{"compound": "Zn4Sn3SiAs8", "space_group": "C2", "system": "on the lattice of Zn4SiGe3As8", "method": "DFT (r2SCAN)", "average distance from each atom to its closest neighbor [Å]": 2.378, "average distance from the Sn site to its 4 nearest neighbors [Å]": 2.578}
{"compound": "Mg2C3", "space_group": "Pnnm", "system": "+2% biaxial strain in the (001) plane, other dimensions held", "method": "hybrid DFT (HSE06)", "computed lowest direct bandgap [eV]": 3.337, "orientationally averaged effective hole mass (harmonic average) [m₀]": 1.163, "elastic strain energy [meV/atom]": 7.610, "average in-plane stress (tensile positive) [GPa]": 4.797}
{"compound": "Hf2PdSi2", "space_group": "C2/m", "system": "on the lattice of Hf2CoSi2", "method": "vdW-DF-cx", "density of states within about 0.2 eV of the Fermi energy [states/eV per atom]": 0.396}
{"compound": "coronene (C24H12)", "method": "HSE06+D3(BJ)", "remark": "without LO-TO splitting", "highest phonon wavenumber at q = 0 (without LO–TO splitting) [cm^-1]": 3226}